Calculated properties

Within MACE-MPA-0 (machine-learned potential), gallium substituting for beryllium in BeZn3Se4 (space group I-42m) (1 in 4) is found to have a ΔE_sub of 0.7 eV.
Within MACE-MPA-0 (machine-learned potential), Zn substituting for Sn (site 1 of 2) in Mn2FeSn3 (space group Cmmm) (1 in 18) is found to have a ΔE_sub of 0.8 eV.
Tantalum substituting for vanadium in VAl4O7 (space group Cmcm) (1 in 4) was studied in GGA-PBEsol, where its ΔE_sub equals 2.0 eV.
Within rev-vdW-DF2, iodine substituting for selenium (site 2 of 4) in TaMo4S6Se4 (space group Cm) (1 in 8) (remark: doubtful: it includes the strain energy of another functional's geometry) is found to have a ΔE_sub of 0.6 eV.
Within HSE06 hybrid DFT, gallium substituting for silicon (site 4 of 6) in Sn2Ge2Si3 (space group Cm) (1 in 18) (remark: doubtful: it includes the strain energy of another functional's geometry) is found to have a ΔE_sub of 0.1 eV.
Phosphorus substituting for carbon in Hf2CSb (space group R-3m) (1 in 7) was studied in r2SCAN meta-GGA, where its ΔE_sub equals -0.1 eV.
Within GGA-PBEsol, sulfur substituting for tellurium in Sc7Te (space group Cmcm) (1 in 4) (remark: doubtful: it relaxed to a cell whose proportions differ from the given one's by over 8%) is found to have a ΔE_sub of -1.0 eV.
Within vdW-DF-C09, palladium substituting for silicon in SiS2 (space group P2_1/c) (1 in 12) (remark: doubtful: it includes the strain energy of another functional's geometry) is found to have a ΔE_sub of 3.0 eV.
Silver substituting for lithium in rhombohedral LiNbO3 (space group R3c) (1 in 8) was studied in HSE06 hybrid DFT (remark: doubtful: it includes the strain energy of another functional's geometry), where its ΔE_sub equals 4.1 eV.
Cadmium substituting for aluminum in Ca3Al3Si2TaO14 (space group P321) (1 in 9) was studied in r2SCAN+rVV10 (remark: doubtful: the cell isn't fully relaxed), where its ΔE_sub equals 7.9 eV.
Within HSE06 hybrid DFT, gold substituting for lead (site 1 of 6) in Pb6SSe3Te2 (space group Pmm2) (1 in 24) (remark: doubtful: it includes the strain energy of another functional's geometry) is found to have a ΔE_sub of 2.0 eV.
Si substituting for Ge (next to 2 Ge and 8 Hf) in Hf4MoGe3 (space group C2/c) (1 in 12) was studied in r2SCAN meta-GGA, where its ΔE_sub equals -0.4 eV.
Within r2SCAN meta-GGA, Cd substituting for Au (site 1 of 3) in Y4Au3Al (space group Pmm2) (1 in 12) is found to have a ΔE_sub of 1.2 eV.
Indium substituting for germanium (5-fold site) in CaPdPtGe2 (space group Cmme) (1 in 12) was studied in MACE-MPA-0 (machine-learned potential), where its ΔE_sub equals 0.3 eV.
Indium substituting for tin (next to 2 Ge and 2 Sn) in Sn3SiGe4 (space group Pmm2) (1 in 12) was studied in GGA-PBEsol, where its ΔE_sub equals 0.1 eV.
Tungsten substituting for zirconium in Zr2GaSb3 (space group P-4m2) (1 in 8) was studied in HSE06 hybrid DFT (remark: doubtful: it includes the strain energy of another functional's geometry), where its ΔE_sub equals 2.9 eV.